Calculations on the band of the rock of CH2 bonded to C and N (mixed with the rock of CH3 bonded to C; 2 modes per cell) at the reacting site after the step O-H* + O-Hf(NEtMe)3* → (O)2Hf(NEtMe)2* + HNEtMe (earlier: Hf(NEtMe)4 binds at O-H and loses NEtMe as HNEtMe) on amorphous SiO2 slab bearing 4.1 OH per square nanometer of surface (computational cell 1.5 nm² in area) with DFT-PBEsol (remark: not checked against measurements; one small patch, and a learned potential made the glass; the product may have lower forms; rough, from few k-points) yield a total in-plane IR intensity per cell (both components added) of 11 km/mol.